First-principles data

Al2SeS [#31] by SevenNet-0 (machine-learned potential) (remark: without LO-TO splitting) → top optical phonon 411 cm⁻¹